Crystal  Symmetry  System  Theory  Result
GeV2O7  C2/c  -  DFT-r2SCAN  magnetic moment 0.0 μB/atom
CaCu4O6  P-1  -  r²SCAN+U+rVV10  formation energy -1.1 eV/atom
Ca2Mn2N3H  Cmcm  -  DFT-r2SCAN  magnetic moment 0.0 μB/atom
AuSn2SiAs3  Pc  -  DFT-r2SCAN  magnetic moment 0.0 μB/atom
trizinc tellurate  C2/c  -  DFT-HSE06  calculated band gap 3.2 eV
SiB3N4  R-3m  -  DFT-r2SCAN  formation energy -1.2 eV/atom
Ni2Cu  P-3m1  double counting: fixed, kelvin: 600  PBEsol+DMFT at 600 K with a fixed double counting  magnetic ions' share of the states at the poorer edge of the gap by DMFT, taken as 0 if there is no gap or a wide band sets it 0.00 %
La2ZnNiS5  Cmc21  -  r²SCAN+rVV10  volume 21 Å³/atom
B2 VRu  -  -  DFT-r2SCAN  formation energy -0.3 eV/atom
Li2LaV2O6  P4/mmm  -  DFT-r2SCAN  bulk modulus 182 GPa
PtHfIrO6  Pmn21  -  DFT-r2SCAN  formation energy -1.8 eV/atom
Y4CoSi2  C2  -  DFT-r2SCAN  density 4.62 g/cm³; energy above competing phases 176 meV/atom; cohesive energy 4.81 eV/atom; states at Fermi level 0.37 per eV per atom
ferrous oxide  Immm  gap: HSE06, wavelength: 589, thickness: 500  r²SCAN+U  calculated Kane energy of the transition across the least direct gap 0.00 eV
FePd2Be3  P4/mmm  -  DFT-PBEsol  shear modulus 102 GPa; Young's modulus 260 GPa
MoSiO5  P21/c  -  r²SCAN+rVV10  formation energy -2.5 eV/atom
PdTe7O15  P1  -  HSE06+D3  calculated least direct gap 2.24 eV; density 5.96 g/cm³; energy above competing phases 58 meV/atom